{"compound": "TiN(100) (clean surface)", "system": "C atom (bonded to 2 H, O and C) of intact adsorbed BuOH, adsorption density 0.86 nm⁻²", "method": "r2SCAN ΔSCF on r2SCAN+rVV10 geometries", "remark": "not checked against measurements", "initial-state part of the C 1s shift (relative to C bonded to 2 H, O and C in gaseous BuOH, after adding the adsorbate-free surface's work function) [eV]": 0.81}
{"compound": "pristine Ru(0001)", "system": "C atom (bonded to 2 H and 2 C; one of 2 alike) of intact adsorbed tricarbonyl(1,3-cyclohexadiene)ruthenium, adsorption density 0.99 nm⁻²", "method": "r2SCAN ΔSCF on r2SCAN+rVV10 geometries", "remark": "not checked against measurements; at best metastable, as a reacted form is lower", "initial-state part of the C 1s shift (relative to C bonded to 2 H and 2 C in gaseous Ru(chd)(CO)3, after adding the adsorbate-free surface's work function) [eV]": 0.65}
{"compound": "hydroxylated α-Al2O3(0001) slab carrying 15.3 bridging OH groups per square nanometer of surface", "system": "C atom (in a molecule with no bond to the surface; bonded to H and 2 O) of intact adsorbed HCOOH, adsorption density 0.73 nm⁻²", "method": "r2SCAN ΔSCF on r2SCAN+rVV10 geometries", "remark": "not checked against measurements", "initial-state part of the C 1s shift (relative to C bonded to H and 2 O in gaseous HCOOH) [eV]": -0.65}